r2SCAN on HSE06 geometries run on alpha-germanium, B-vacancy complex, measured cell parameters, net charge 0, electron spin 1/2, defect symmetry close to Cs (remark: sensitive to the k-mesh) finished: spin population summed over all B atoms = 0.01 electrons, spin population summed over all Ge atoms = 0.99 electrons
PBEsol on HSE06 geometries run on wurtzite GaN (P63mc), B on Ga's site next to interstitial N, charge +2, spin 1/2, about Cs symmetry finished: spin population summed over all B atoms = 0.00 electrons, spin population summed over all Ga atoms = 0.12 electrons, spin population summed over all N atoms = 0.89 electrons
HSE06 run on h-BN (P63/mmc), vacancy of B, at the measured lattice, charge -1, spin 1, about D3h symmetry finished: spin population summed over all B atoms = 0.03 electrons, spin population summed over all N atoms = 1.97 electrons
HSE06 run on beta-trisilicon tetranitride (No. 176), complex of B at the Si position and C at the N position, charge state -1, total spin 1/2, N site with CN = 3 (avg. N–Si 1.73 Å), point group ≈ Cs finished: spin population summed over all B atoms = 0.00 electrons, spin population summed over all C atoms = 0.74 electrons, spin population summed over all N atoms = 0.20 electrons, spin population summed over all Si atoms = 0.06 electrons
r2SCAN on HSE06 geometries run on m-hafnium(IV) oxide, B at the Hf position, spin-1/2 center with charge 0 and roughly C1 symmetry finished: spin population summed over all B atoms = 0.00 electrons, spin population summed over all Hf atoms = -0.03 electrons, spin population summed over all O atoms = 1.03 electrons
DD-PBE0 on HSE06 geometries run on 4H-carborundum, complex of B at the C position and interstitial O, polytype 4H, quasicubic (k) C lattice site, defect charge +2, total spin 1/2, point group ≈ Cs finished: spin population summed over all B atoms = 0.26 electrons, spin population summed over all C atoms = 0.37 electrons, spin population summed over all O atoms = 0.12 electrons, spin population summed over all Si atoms = 0.25 electrons
DD-PBE0 on HSE06 geometries run on diamond cubic Si (Fd-3m), B on Si's site next to interstitial Fe, charge 0, spin 3/2, about C3v symmetry finished: spin population summed over all B atoms = 0.04 electrons, spin population summed over all Fe atoms = 2.47 electrons, spin population summed over all Si atoms = 0.49 electrons